DFT-HSE06 gives the VIr₃ (0001) surface (space group P6₃/mmc) (8.6 Å slab) an electron work function of 5.58 eV.